First-principles data

gas-phase dissociation CrMe → Cr + CH3; r2SCAN-D4//ωB97X-D3(BJ) (remark: not checked against measurements); bond dissociation energy (BDE) at 0 K 1.82 eV
amorphous Al2O3 on amorphous InGa3Zn2O8, In atom (bonded to 5 O at 2.03 to 2.31 Å; 3.1 Å from the defect's centre; 2.4 Å into the amorphous InGa3Zn2O8 from the interface) at an O vacancy with added 2 H (charge +4; 0.7 Å into the amorphous InGa3Zn2O8 from the interface) in a stack; HSE06 ΔSCF (remark: atoms' shifts narrowly missed their lab check; one small model of the interface; includes a wider rearrangement of the stack; the passivant doesn't stay bonded at the defect); In 3d chemical shift from the average binding energy in the bulk-like region of the amorphous InGa3Zn2O8 in the absence of the defect 0.93 eV
Re(0001) with 3.8 F per nm² on its terrace, etch step *ReF5 + *F → ReF6(g) (the Re is an adatom, and takes F from the terrace), 1.05 nm² cell; RPBE//r2SCAN+rVV10 (remark: not checked against measurements; a higher saddle may lie on the way; the product is barely a minimum); reverse activation energy from the adsorbed products -0.01 eV
ScZn12 in I4/mmm; optB88-vdW//rev-vdW-DF2 (remark: not checked against measurements); formation enthalpy -0.1 eV/atom